| Formula | Symmetry | Case | Functional | Remark | Result |
|---|---|---|---|---|---|
| Cs3Rb2CuBi2 | R-3m | - | PBEsol | - | bulk modulus K 13 GPa |
| Cd4Zn4Se7Te | Pm | In substituting for Zn (site 4 of 4), 1 in 8 | PBEsol | doubtful | total spin magnetic moment of the cell 0.428 Bohr magnetons; maximum local spin moment 0.074 Bohr magnetons |
| Rh₂MgSi | P4/mmm | - | r²SCAN+SOC | - | D(E) averaged from about 0.4 eV below to about 0.4 eV above E_F 0.333 states/eV per atom |
| Fe4Pt5 | I4/mmm | (110) surface, 22.7 Å film | r²SCAN | - | surface energy 2.31 J/m^2 |
| molybdenum dioxide | R3m | point defect P(O) (site 1 of 2), sublattice concentration 1/24 | HSE06+D3(BJ) | - | theoretical largest E_g near the Fermi energy 0.784 eV; theoretical gap between the highest occupied and lowest unoccupied levels 0.000 eV |
| A15 NiV₃ | - | - | r²SCAN | - | cell volume per atom 12.5 Å^3/atom |
| CaPt4Ag | F-43m | neutral Ag-on-Pt antisite, 24-atom cell | rev-vdW-DF2 | - | D(E) averaged from about 0.4 eV below to about 0.4 eV above E_F 0.554 states/eV per atom |
| GaInCdGeN₄ | I4̄ | - | PBEsol | - | bulk modulus K 160 GPa |
| Pd3Au3Ag3In4Sn2 | R3 | - | PET-OMat-S (machine-learned potential) | - | max. Γ phonon freq. (computed cell) 179.0 cm^-1 |
| GaMo₂TiC₂ | P6₃/mmc | neutral point defect Ga(Ti), 48-atom cell, chemical potentials of the pure elements | PET-MAD-S 1.6 (machine-learned potential) | - | defect formation enthalpy ΔH_f 4.40 eV |
| BiAsS3 | Pnma | - | r²SCAN | - | electron band mass 0.25 mₑ |
| ordered Mg₀.₂Cd₀.₂Hg₀.₆S(112̄0) surface | R3m | 8.3 Å thin film | HSE06 | - | surface energy 0.30 J/m^2 |
| TiAu4 | C2/m | Sb substituting for Au, 1 in 24 | PBEsol | - | substitution energy E_sub 1.46 eV |
| ordered Cs₂S₀.₅Se₀.₅ | R3̄m | point defect P(S), sublattice concentration 1/4 | r²SCAN | doubtful | maximum local spin moment 0.768 Bohr magnetons |
| ZnNiCe(101̄0) surface | P6̄2m | 5.9 Å thin film | MACE-MPA-0 (machine-learned potential) | - | surface energy 1.25 J/m^2 |
| ferroelectric RbH2PO4 | Fdd2 | S substituting for O (next to 1 H and 1 P), 1 in 16 | WC | doubtful: it includes the strain energy of another functional's geometry | substitution energy E_sub 3.08 eV |